Simulation summary

When the HfPtCuIn (110) surface [#216] (film 6.8 angstroms in thickness) is calculated with hybrid DFT (HSE06), the work function is 4.38 eV.
When the Y2ZrP3 (100) surface [#139] (film 5.8 angstroms in thickness) is calculated with vdW-DF3-opt1, the work function is 3.95 eV.
We ran DFT-PBEsol on the (001) surface of VSnS4 [P21/c] (9.3 Å film) and found that its work function is 4.79 eV.
We ran DFT-PBEsol on a (110) surface slab of TiAuZn2 (about 9 Å thick, with silver in place of the outermost zinc) and found that its work function is 4.57 eV.
When the orthorhombic Ti3Sn (010) surface (film 10.4 angstroms in thickness) is calculated with HSEsol, the work function is 4.12 eV.
When the (100) surface of Ti2Ni2Al [P4/mbm] (13.4 Å film) is calculated with HSE12s, the work function is 3.87 eV.
When a (001) surface slab of Nb (niobium) (about 14 Å thick, with tantalum in place of the outermost niobium) is calculated with HSE12, the work function is 5.06 eV.
When the V7W2Mo2 (001) surface [#12] (film 5.7 angstroms in thickness) is calculated with r²SCAN+rVV10, the work function is 3.98 eV.